Simulation summary

compound	space group	functional	me* [m_e]
CsRbMg2As2	P4mm	DFT (r2SCAN)	0.17
InGa4P2As3	R3m	DFT (r2SCAN)	0.07
Mg3Zn3S2Te4	P3m1	HISS	0.26
AgCd2GaSe4	I-42m	DFT (r2SCAN)	0.10